Crystal; Case; Theory; Remark; Ground-state q_Bader(Hf) [e]; Atoms-in-molecules (AIM) charge on Hf with the core vacancy present and its charge counted [e]; Range (max − min) of Hf 4f7/2 shifts over like atoms in the initial-state approximation [eV]
bare monoclinic HfO2(-111); "surface Hf atom (bonded to 6 O, and to F of the adsorbate; 1.4 Å below the adsorbate-free surface's top heavy atom; one of 2 alike) beside reacted WF6 (split into F5W (on Hf and O) and F (on Hf)), coverage 0.76 per nm²"; r2SCAN on r2SCAN+rVV10 geometries; other products may be lower; 2.65; 2.81; 0.24